Simulation summary

DFT (r2SCAN) predicts that an O atom (bonded to 2 In and 2 Zn; to 1 In and 2 Zn without the defect; 3.56 Å from the defect) at an O vacancy holding one H (charge -1; as H on metal; the missing O was bonded to 1 In, 1 Ga and 2 Zn; nearest metals Zn at 2.0 Å, Ga at 2.0 Å, In at 2.1 Å, Zn at 2.3 Å and Zn at 3.4 Å) in amorphous In-Ga-Zn-O (In:Ga:Zn = 1:1:2) (remark: not checked against measurements; a learned potential made the glass; it may ionize in a larger cell; metals trap two of the electrons, and in HSE06 such forms are almost never as stable as charge +1; without the cell's charged background, about 0.2 eV higher per unit of positive charge; with the core hole its sign may differ) has an initial-state O 1s binding energy relative to the average for oxygen in the defect-free film of -0.67 eV and an initial-state O 1s core-level binding energy shift relative to the same atom in the defect-free structure of -0.50 eV.

r2SCAN with HSE06 band edges predicts that interstitial Cl (Cl_i) in tetragonal GeO2 (μi = μi(pure element) for every species) (remark: a lower state may be missing; not checked against measurements) has a formation energy ΔEf with the Fermi level at the center of the bandgap of 8.04 eV and a favoured charge state with the Fermi energy at the middle of the band gap of 1 e.

ωB97M-V/SMD//B3LYP-D4 gives the second intermediate in Ge–O bond cleavage of Ge(OGeH3)(OH)2-OGeH3 (GeO2 cluster model) by HF in water (3 further explicit waters, etchant at 1 mol/L, associative path; at this point: adduct) a Ge-O Wiberg bond order (bond to the leaving group) of 0.45, an IAO charge on the central Ge atom of 1.76 e, an IAO-derived partial atomic charge on the O being displaced of -0.79 e and a WBI(Ge–F, new bond) of 0.48.

r2SCAN-D4/SMD//B3LYP-D4 gives the aqueous cleavage of the Si-O bond of Si(OH)2F-OSi(OH)3 (a cluster model of SiO2) by water (helped by NH4⁺) (plus 3 explicit H2O, etchant conc. 1 M, proceeding associatively) (remark: this method missed its lab check) a Gibbs free energy barrier at 25 °C (largest rise from the reactants or any preceding minimum) of 50.5 kJ mol⁻¹ and a log10 of the per-bond transition state theory rate in s⁻¹ at 25 °C in 1 M etchant of 4.0.

DFT (r2SCAN) gives W impurity at the Σ5 (310)[001] symmetric tilt grain boundary in face-centered cubic Cu (Cu substitutional site, 2.7 Å off the boundary plane, 1 solute/0.81 nm²) (remark: this method missed its lab check) a segregation energy from substitutional solution in bulk copper (negative when the solute is bound) of -0.24 eV.

r2SCAN with a full core hole gives an O atom (neighbours Ga at 1.83 Å (which has 4 O), Ga at 1.87 Å (4 O), In at 2.09 Å (5 O)) in amorphous In-Ga oxide (In:Ga = 1:1) (defect-free, quenched sample 3, 1 eV broadening, energy scale calibrated to ZnO's measured peak) (remark: such values missed their lab check; a learned potential made the glass) an oxygen K-edge XAS onset (0.25 Mb cross-section threshold) of 532.74 eV, a centre of gravity of the oxygen K-edge X-ray absorption spectrum over 528–548 eV of 538.63 eV, an oxygen K-edge absorption peak energy (1st of 3 peaks) of 535.1 eV, a hν at the 2nd of 3 O K-edge absorption maxima of 537.2 eV and an O K-edge absorption peak energy (3rd of 3 peaks) of 546.7 eV.

LC-ωPBE-D3(BJ)/SMD//B3LYP-D4 predicts that the aqueous cleavage of the Si-N bond of Si(NHSiH3)3-NH2 (a cluster model of silicon nitride) by water (helped by acetic acid) (plus 3 explicit H2O, etchant conc. 1 M, proceeding associatively) (remark: this method missed its lab check; ωB97M-V's Si-N barriers are far below those from measured etch rates) has a Gibbs free energy barrier at 25 °C (largest rise from the reactants or any preceding minimum) of 45.2 kJ mol⁻¹ and a log10 of the per-bond transition state theory rate in s⁻¹ at 25 °C in 1 M etchant of 4.9.

LAK on r2SCAN geometries predicts that an O atom (bonded to 1 Ga and 3 Zn; 3.77 Å from the defect) at an O vacancy (charge 0; the missing O was bonded to 2 In, 1 Ga and 1 Zn; nearest metals In at 1.8 Å, Zn at 1.9 Å, Ga at 2.2 Å, In at 2.7 Å and Zn at 3.2 Å) in InGaZnO4 (amorphous) (remark: such values missed their lab check; a learned potential made the glass) has a C_Q(¹⁷O) of 4.61 MHz.

DD-r2SCAN gives interstitial Mo in 4H-SiC (P63mc) (in its lowest form at each charge) (remark: not checked against measurements) an algebraically smallest eigenvalue of Pij, the elastic dipole tensor, in the +1 charge state with EF at the valence-band edge (positive if the crystal expands) of 11.8 eV, an elastic dipole tensor, middle principal component, q = +1, EF at VBM, positive if the defect expands the lattice of 26.7 eV and an elastic dipole tensor, max. principal value (q = +1, EF at VBM, > 0 for expansion) of 26.7 eV.

r2SCAN+rVV10//rev-vdW-DF2 predicts that CH3CHCH3/C49-TiSi2(021) (Si-terminated, a < c < b) (remark: the same calculation in rev-vdW-DF2 missed its lab check) has an E_form using CH4 gas and H2 gas as references of 1.22 eV.

PBE0-D3(BJ)/SMD//B3LYP-D4 with no outer waters and a literature proton hydration energy gives the aqueous equilibrium [Pd(C6H5N3)(H2O)3]²⁺ ⇌ [Pd(C6H4N3)(H2O)3]⁺ + H⁺ (ligand, in any protonation state: benzotriazole) (remark: the same calculation in ωB97M-V/SMD missed its lab check; the method's mean absolute error on like measurements is 4.1 log units) a pKa (25 °C) of 0.7.

ωB97M-V//ωB97X-D3(BJ) gives gas-phase RhH(CO)3 fragmentation yielding RhH(CO)2 and CO (remark: not checked against measurements) a bond dissociation energy at 0 K of 1.39 eV.

B2GP-PLYP-D3(BJ)//ωB97X-D3(BJ) predicts that gaseous BeBr2 (name: beryllium dibromide) (remark: not checked against measurements) has a vertical ionization potential of 11.02 eV, an adiabatic ionization energy (AIE) of 11.05 eV, an electron affinity (adiabatic) of 0.44 eV and a first VDE of the corresponding monoanion of 1.48 eV.

rev-vdW-DF2//r2SCAN+rVV10 predicts that the etch step *Hf + *OH + HF(g) + H2O(g) → *Hf-F + H2O(g) + H2O(g) (HF turning OH into H2O, with H2O as the proton's relay) on aminated monoclinic HfO2(001), with 3.8 bridging NH2 and 3.8 bridging OH per nm² (surface area of 1.06 nm² per cell) (remark: not checked against measurements; other bonds change too; the surface is metastable, as it has a lower form) has a ΔE_rxn (separated reactants → separated products) of -0.28 eV, a reaction energy with products still adsorbed, relative to the separated reactants of -1.67 eV and a total desorption energy of both gaseous products of 1.39 eV.

HSE06-D3(BJ)//r2SCAN+rVV10 gives the reaction Si-H* + HfCp2Cl2 → Si-Cl* + HfH(C5H5)2Cl (HfCp2Cl2 = dichlorobis(cyclopentadienyl)hafnium) on H/Si(100)-(2×1) at one H per dimer atom (A = 1.18 nm² per cell) (remark: r2SCAN+rVV10 missed its lab check on barriers) an activation energy Ea referenced to the adsorbed state of 1.32 eV and a transition-state level, with the zero of energy at the separated reactants of 0.57 eV.

DFT (r2SCAN) predicts that InAs (F-43m) with Be on 3.12% of the In sites (5.6×10²⁰ cm⁻³) (periodic array of neutral dopants, at the undoped r2SCAN+rVV10 lattice, no spin-orbit coupling) (remark: not checked against measurements) has a zone-folding-corrected Fermi velocity ratio vF(doped)/vF(undoped band) of 0.97, a Bloch spectral weight of the unfolded band at the Fermi level EF of 98 %, a Be contribution to the band at the Fermi level of 0.4 % and a projected weight of the undoped band on the atom to be replaced, at the Fermi surface of 0.8 %.

r2SCAN-D4//ωB97X-D3(BJ) predicts that ion-pair production in the gas phase (e + HfF2(OH)2 → HfF(OH)2⁺ + F⁻ + e) (remark: not checked against measurements) has a reaction threshold energy from thermochemistry at 0 K of 10.54 eV.

r2SCAN+rVV10 with HSE06 band edges gives a Sn-for-S substitution (Sn_S) in 2H-MoS2 (remark: such peaks were too low in GaN) an emission peak energy for radiative electron capture in charge state 0 of 0.66 eV.

DFT (r2SCAN) predicts that host O atom near the interface of a-SiO2 on a-InGaZnO4 (model 2) (0.4 Å into the amorphous SiO2 from interface 1, total charge +1, reaction: O-H → H on another O, sought towards the channel's middle) (remark: one path at one site in one model; not checked against measurements) has a forward energy barrier of 0.18 eV, a reverse activation energy of 0.18 eV and a ΔE = E_final − E_initial of 0.00 eV.

r2SCAN-D4//PBE0-D3(BJ) gives the gas-phase reaction Sn(Me-amd)2 → Sn(Me-amd) + Me-amd (Me-amd: N,N'-dimethylacetamidinato) (remark: not checked against measurements) a bond dissociation enthalpy, ΔH_298 of 281.4 kJ mol⁻¹.

r2SCAN-D4//ωB97X-D3(BJ) predicts that the gas-phase ion-pair formation e⁻ + MoCp(allyl)(CO) → Mo(allyl)(CO)⁺ + Cp⁻ + e⁻ (remark: not checked against measurements; a ground state's spin is unsure) has a reaction threshold energy from thermochemistry at 0 K of 9.27 eV.

HSE06 on r2SCAN geometries predicts that an O atom (bonded to 2 In and 1 Ga; 2.85 Å from the defect) at interstitial H (charge +1; as a hydroxyl; nearest metals In at 2.5 Å, Zn at 2.6 Å, In at 2.8 Å, In at 2.8 Å and Zn at 2.8 Å) in amorphous In-Ga-Zn-O (In:Ga:Zn = 3:1:1) (remark: such values missed their lab check; a learned potential made the glass; includes a lasting rearrangement of the glass) has a C_Q(¹⁷O) of 2.77 MHz.

r2SCAN + SOC predicts that CaAg2Ge2 (No. 139) (relaxed using the r2SCAN functional) has a ⟨vF⟩ of 9.32 ×10⁵ m/s.

RPBE//rev-vdW-DF2 predicts that the reaction Al(N(CH3)2)(C2H5)2* → Al(C2H5)2* + N(CH3)2* on Al/Sc-terminated Al3Sc(111) (remark: this method puts whole depositions too far uphill) has an energy of reaction with all species adsorbed separately of 0.01 eV.